Simulation summary

Within ωB97X-D3(BJ), gaseous YCl3(thf)⁻ (doublet, anion of: trichloro(tetrahydrofuran)yttrium) is found to have a largest chlorine–yttrium–oxygen bond angle of 173 deg.